Simulation summary

The silicon-silicon pair (Si_Hf–Si_Hf) in polar orthorhombic hafnium oxide (Pca2_1) (charge +1, spin 1/2, about C1 symmetry, nucleus: Hf with 7 O at 2.04 to 2.32 Å, 2.32 Å from the atom with the most spin) was studied in r2SCAN on HSE06 geometries (remark: a lower, rearranged state exists; the electron may be partly the host's own), where its Voronoi spin population of the atom equals -0.006 electrons.

A substitutional niobium impurity at the silicon site (Nb_Si) in zinc blende Si0.5Ge0.5 (F-43m) (an ordered alloy, charge -1, spin 1, about Td symmetry, nucleus: Si with 4 Ge at 2.39 to 2.40 Å, 7.87 Å from the atom with the most spin, mean of 12 alike) was studied in PBEsol on HSE06 geometries, where its Voronoi spin population of the atom equals 0.002 electrons.

The germanium-sodium pair (Ge_Si–Na_i) in alpha-quartz silica (charge 0, spin 1/2, about C1 symmetry, nucleus: Si with 4 O at 1.60 to 1.63 Å, 3.06 Å from the atom with the most spin) was studied in DD-PBE0 on HSE06 geometries (remark: this charge is never the stable one), where its Voronoi spin population of the atom equals 0.000 electrons.

Within DD-PBE0 on HSE06 geometries, a substitutional mercury impurity at the germanium site (Hg_Ge) in rutile germanium dioxide (charge -1, spin 1/2, about D2h symmetry, nucleus: Ge with 6 O at 1.86 to 1.91 Å, 5.77 Å from the atom with the most spin, mean of 2 alike) is found to have a Voronoi spin population of the atom of 0.000 electrons.

Within PBEsol on HSE06 geometries, the zinc-chromium pair (Zn_Si–Cr_i) in silicon-I (charge +1, spin 3/2, about C3v symmetry, nucleus: Si with 4 Si at 2.34 to 2.35 Å, 4.9 Å from the atom with the most spin, mean of 3 alike) (remark: may be spin-contaminated) is found to have a Voronoi spin population of the atom of 0.018 electrons.

Cr on Ga's site in zinc-blende GaAs (F-43m) (charge -1, spin 2, about Cs symmetry, nucleus: Cr with 4 As at 2.48 to 2.51 Å, part of the defect and with the most spin) was studied in DD-PBE0 on HSE06 geometries, where its Voronoi spin population of the atom equals 3.818 electrons.

Within DFT-HSE06, the selenium-vacancy pair (Se_P–v_In) in zinc blende indium phosphide (F-43m) (charge -1, spin 1/2, about Cs symmetry, nucleus: P with 4 In at 2.56 to 2.57 Å, 4.05 Å from the atom with the most spin) is found to have a Voronoi spin population of the atom of 0.038 electrons, a l = 0 projected spin population in the atom's PAW sphere of 0.002 electrons and a p contribution to the site's PAW-sphere spin magnetisation of 0.022 electrons.

Within DD-PBE0 on HSE06 geometries, the yttrium-vacancy pair (Y_La–v_O) in hexagonal lanthanum oxide (charge -1, spin 1/2, on the O site with 6 La at a mean 2.73 Å, about C1 symmetry, nucleus: Y with 6 O at 2.22 to 3.05 Å, part of the defect, 5.19 Å from the atom with the most spin) (remark: this charge is never the stable one; the defect's images may have set the spin's place) is found to have a Voronoi spin population of the atom of 0.077 electrons.

Within PBEsol on HSE06 geometries, the carbon-titanium pair (C_Si–Ti_Si) in β-silicon nitride (P6_3/m) (charge +1, spin 1/2, about C1 symmetry, nucleus: Ti with 4 N at 1.85 to 1.97 Å, part of the defect, 3.33 Å from the atom with the most spin) is found to have a Voronoi spin population of the atom of 0.002 electrons.

The silicon-titanium pair (Si_C–Ti_Si) in 4H-silicon carbide (P6_3mc) (4H polytype, charge +3, spin 1/2, on the quasi-cubic site of C and the quasi-cubic site of Si, about Cs symmetry, nucleus: Si with 4 C at 1.81 to 1.93 Å, 1 Ti at 2.29 Å and 3 Si at 2.41 to 2.45 Å, part of the defect, 2.29 Å from the atom with the most spin) was studied in r2SCAN on HSE06 geometries (remark: the ground state is unsure), where its Voronoi spin population of the atom equals 0.004 electrons.

Ca on Al's site next to F on O's site in α-Al2O3 (R-3c) (charge +1, spin 1/2, about C1 symmetry, nucleus: F with 2 Al at 1.83 to 1.99 Å and 1 Ca at 2.10 Å, part of the defect, 5.73 Å from the atom with the most spin) was studied in r2SCAN on HSE06 geometries, where its Voronoi spin population of the atom equals 0.000 electrons.

A substitutional ruthenium impurity at the indium site (Ru_In) in bixbyite indium oxide (charge +1, spin 1, on the In site with 6 O at a mean 2.18 Å, about Ci symmetry, nucleus: In with 6 O at 2.12 to 2.29 Å, 3.34 Å from the atom with the most spin, mean of 2 alike) was studied in PBEsol on HSE06 geometries, where its Voronoi spin population of the atom equals 0.013 electrons.